Simulation summary

We ran DD-RSH-CAM on phosphorus replacing aluminum in Al₂MgO₄ spinel (Fd3̄m) (remark: the host's gap may be too wide) and found that its (2+/0) level relative to the valence band maximum is 6.10 eV and its (2+/0) level's depth below the conduction band minimum is 3.13 eV.
We ran HISS on the complex formed by interstitial silicon and an antimony substitutional in Si (μ_tot(q = 0) = 1 μB, μ_tot(q = -1) = 0 μB) (remark: it has rearranged away from the named sites; such values missed their lab check) and found that its emission FWHM at 0 K for electron capture in charge state 0 is 0.07 eV and its PL FWHM (0 K, hole capture, initial charge -1) is 0.07 eV.
We ran HSE06 on a Ga vacancy near the interface of SiO₂ on the polar faces of GaN (3.9 Å deep in GaN from interface 2, the N-polar (0001̄) face of GaN in contact with SiO₂, 4-fold N coordinated) (remark: one site in one model; the defect moves or rebonds away from this site) and found that its net spin moment of the cell at charge +1 is 0.00 μB and its nearest N–N spacing across the vacancy for q = +1 is 1.12 Å.
When an O atom (neighbours In at 2.03 Å (which has 5 O), In at 2.04 Å (5 O), In at 2.16 Å (6 O); 3.88 Å from the defect) at an O vacancy (charge 0; the missing O was bonded to 1 In and 2 Ga; nearest metals In at 1.4 Å, Ga at 1.8 Å, Ga at 2.3 Å, In at 3.5 Å and In at 3.5 Å) in amorphous In-Ga-Zn oxide (In:Ga:Zn = 3:1:1) is calculated with r²SCAN (remark: not checked against measurements; a learned potential made the glass; it may ionize in a larger cell; with the core hole its sign may differ), the O 1s BE shift (initial state only) vs. mean O BE of the defect-free film is -0.60 eV and the initial-state ΔBE(O 1s) vs. the same atom without the defect is -0.60 eV.
When Zn_Ru substitutional defect in amorphous Ru₅₀Ti₅₀ (average over sites) is calculated with r²SCAN (remark: a learned potential made the glass), the Bader charge on the Zn atom is -0.49 e, the VB(Zn) is 15.4 Å³, the μ(Zn) is 0 μB and the d_min(Zn–X), X = any neighbouring atom is 2.54 Å.
We ran HSE06 on the complex formed by sulfur replacing oxygen and magnesium replacing hafnium in monoclinic HfO₂ (lowest formation energy configuration for each q) (remark: not checked against measurements) and found that its lowest of the three principal elastic dipole components, charge +2, Fermi level pinned to the VBM (positive = lattice dilation) is 5.8 eV, its middle principal elastic dipole moment at charge +2, Fermi level at VBM (sign convention: positive expands the crystal) is 13.7 eV and its largest elastic dipole eigenvalue at charge +2, Fermi energy at the valence-band maximum (positive if the lattice expands) is 14.4 eV.
We ran one-shot HSE06 on r2SCAN+rVV10 orbitals and geometries on a free-standing (101) film of 6 cation layers cut from tetragonal (P42/nmc) ZrO2 (indexed on a 3.6 × 3.6 × 5.2 Å cell, bare, doped with 2 In for Zr and 1 O vacancy per 45 Å² cell, dopants in the outermost cation layer) (remark: the same calculation in r2SCAN+rVV10 missed its lab check; the doped film is only metastable with the dopants in the middle; includes a rearrangement of a face with the dopants in the middle) and found that its segregation energy of In from the film's middle, negative if favorable is -0.594 eV per In.
We ran HSE06 on P on Si's site next to a vacancy of O in ZrSiO4 (I41/amd) (charge 0, spin 1/2, about Cs symmetry) and found that its total spin population on the O atoms is 0.22 electrons, its total spin population on the P atoms is 0.10 electrons, its total spin population on the Si atoms is 0.01 electrons and its total spin population on the Zr atoms is 0.66 electrons.